* Ca2Au2Pb (P4/mbm), (100) surface, 3.9 Å film: PET-MAD-S 1.6 (machine-learned potential) surface energy 0.85 J/m2
* titanium platinum silicide TiPtSi (Pnma): HSE calculated gap between filled and empty levels 0.085 eV
* (010) Al2B3P5 surface (Cm), 6.8 Å film: GGA-PBEsol ionization potential 5.49 eV
* hexagonal InN, neutral vacancy on the In sublattice, 36-atom cell: GGA-PBEsol mean outward shift of the defect site's first shell of neighbours 0.223 Å, largest shift of a host atom 0.296 Å
* (11-20) Sc3C2F surface (P-3m1), 5.0 Å film: rSCAN electron affinity 3.14 eV
* SrCaC2O6 (Pmc21): r²SCAN (remark: doubtful) hole mass (harmonic mean over directions) 3.973 m_e
* Ge3Si7 (Imm2): GGA-PBEsol lattice constant a 3.889 Å, lattice constant b 3.891 Å, lattice constant c 27.45 Å
* LiVOS (R3m), (11-20) surface, 5.9 Å film: GGA-PBEsol (remark: doubtful: the cells may differ in a second way, such as a distortion that only some of them made, so their differences needn't come from the stated change) electron affinity 3.51 eV